Calculated properties

r2SCAN+rVV10 predicts that BaLa5Sb6 (C2/m) has a number of 5p electrons per barium atom in filled states of 6.0, a centre of gravity of the occupied Ba 5p states with respect to the Fermi energy of -12.62 eV, a number of 5d electrons per lanthanum atom in filled states of 2.0, a number of 4f electrons per lanthanum atom in filled states of 0.1, a centre of gravity of the occupied La 4f states with respect to the Fermi energy of -0.68 eV and a number of 5s electrons per antimony atom in filled states of 1.6. r2SCAN+rVV10 gives C8H16N2NiS2 (C2/c) a number of 2p electrons per carbon atom in filled states of 2.8, a centre of gravity of the occupied C 2p states with respect to the top of the valence band of -6.56 eV, a number of 3p electrons per sulfur atom in filled states of 4.5 and a centre of gravity of the occupied S 3p states with respect to the top of the valence band of -2.52 eV.